Simulation summary

CH₃–Br bond-breaking step CH₃Br* → CH₃* + Br* on Al-terminated D023-ZrAl₃(110) by rev-vdW-DF2 → carbon-bromine distance in the activated complex (bond being broken) 2.49 Å, ν_imag of the transition state (magnitude, slab frozen) 203 1/cm, Bader charge on the adsorbate in the transition state (net) -0.63 e, zero-point energy correction to the forward activation energy -0.10 eV